Calculated properties

- N vacancy decorated with 2 H atoms in the interfacial region of Al2SiO5 on GaN(0001), 1.5 Å into the GaN from interface 1, the Ga face, (0001), of GaN against Al2SiO5: DFT (r2SCAN) (remark: one site in one model; a metastable level in HSE06; the passivant doesn't stay bonded at the defect; the defect moves or rebonds away from this site; includes a wider rearrangement of the stack; an unsure charge correction; the same calculation in HSE06 missed its lab check) +5/+4 trap level above the GaN valence band edge 1.39 eV
- V_N near the interfaces of Si3N4 on polar-terminated GaN, 1.2 Å into the amorphous Si3N4 from interface 1, the Ga face, (0001), of GaN against Si3N4: TASK (remark: one site in one model; a metastable level in HSE06; the glass itself may hold the carrier; the same calculation in HSE06 missed its lab check) +3/+2 trap level above the GaN valence band edge 0.62 eV